First-principles data

With PBE, we obtain for Ti3LaSrLiO9 [P3m1] an E_form of -3.08 eV per atom.
Calculations on MnSbPO5 [C2/m] with PBE+U yield a largest local spin magnetic moment μ_spin of 4.670 Bohr magnetons.
Calculations on Zr3Nb3Ga2 [Pmm2] with PBE (remark: doubtful: it includes the strain energy of another functional's geometry) yield an E_form of -0.18 eV per atom.
Calculations on InBNSb [R3m] (+1.5% [11-20] uniaxial strain) with PBEsol yield an electronic density of states near the Fermi level (within about 0.2 eV) of 0.125 states/eV per atom, an E_strain of 1.700 meV/atom and a uniaxial stress (tension positive) of 2.137 GPa.